{"compound": "Mg₈Hg₃ReS₁₂", "space_group": "#1", "system": "(010) slab, another termination", "method": "r²SCAN", "surface energy γ [J m-2]": 0.5}
{"compound": "Zr₃AgN", "space_group": "#63", "system": "(001) slab", "method": "r²SCAN", "surface energy γ [J m-2]": 1.9}
{"compound": "MgPdAl", "space_group": "#74", "system": "(103) slab", "method": "r²SCAN", "surface energy γ [J m-2]": 1.4}
{"compound": "Hf₄NbN₅", "space_group": "#87", "system": "(100) slab", "method": "GGA-PBEsol", "surface energy γ [J m-2]": 2.2}
{"compound": "Ca₃Pd₆Bi₅", "space_group": "#59", "system": "(001) slab", "method": "r²SCAN", "surface energy γ [J m-2]": 0.6}
{"compound": "La₈Ir₂₄Ga₁₅As", "space_group": "#35", "system": "(110) slab", "method": "r²SCAN", "surface energy γ [J m-2]": 1.6}
{"compound": "Zr3TiCu2", "space_group": "Fd-3m", "system": "(331) surface", "method": "r²SCAN", "surface energy γ [J m-2]": 1.9}
{"compound": "La₃Ni₄Si₄", "space_group": "#71", "system": "(114) slab, treated as non-magnetic", "method": "r²SCAN", "surface energy γ [J m-2]": 1.1}
{"compound": "CaPdPb", "space_group": "Pnma", "system": "(210) surface", "method": "r2SCAN+rVV10", "surface energy γ [J m-2]": 0.9}
{"compound": "tetragonal diplatinum silicide", "system": "(001) slab", "method": "GGA-PBEsol", "surface energy γ [J m-2]": 1.7}
{"compound": "Rb₂Pb₂Te₃", "space_group": "#199", "system": "(100) slab", "method": "r2SCAN+rVV10", "surface energy γ [J m-2]": 0.3}
{"compound": "spinel LiTi₂O₄", "space_group": "#227", "system": "(311) slab", "method": "r²SCAN", "surface energy γ [J m-2]": 1.3}
{"compound": "yttrium hexaboride", "space_group": "#221", "system": "(110) slab", "method": "r²SCAN", "surface energy γ [J m-2]": 1.6}
{"compound": "Pt₂Au", "space_group": "#164", "system": "(0001) slab", "method": "RPBE", "surface energy γ [J m-2]": 0.9}
{"compound": "Sc₄Se₃S₂", "space_group": "#12", "system": "(001) slab", "method": "r²SCAN", "surface energy γ [J m-2]": 0.6}
{"compound": "La₂NiCoO₆", "space_group": "#148", "system": "(112̄3) slab", "method": "r²SCAN", "remark": "may be polar", "surface energy γ [J m-2]": 1.4}
{"compound": "BiScSe₃", "space_group": "#62", "system": "(001) slab", "method": "r2SCAN+rVV10", "surface energy γ [J m-2]": 0.2}
{"compound": "SbAsSe₃", "space_group": "#14", "system": "(010) slab", "method": "r2SCAN+D4", "surface energy γ [J m-2]": 0.2}
{"compound": "Nb₅S₈", "space_group": "#194", "system": "(101̄2) slab", "method": "r²SCAN", "surface energy γ [J m-2]": 1.1}
{"compound": "NaCu₇In₈Te₁₆", "space_group": "#82", "system": "(101) slab", "method": "r²SCAN", "remark": "may be polar", "surface energy γ [J m-2]": 0.4}
{"compound": "AgZnGaS₃", "space_group": "#122", "system": "(105) slab", "method": "r²SCAN", "surface energy γ [J m-2]": 0.5}
{"compound": "AcIr₂Ga₄", "space_group": "#62", "system": "(100) slab", "method": "r²SCAN", "surface energy γ [J m-2]": 1.3}
{"compound": "trirutile Cr₂TeO₆", "system": "(100) slab", "method": "r2SCAN+U", "surface energy γ [J m-2]": 1.7}
{"compound": "Ti₂Mo₃Si₃", "space_group": "#87", "system": "(121) slab", "method": "r²SCAN", "surface energy γ [J m-2]": 2.5}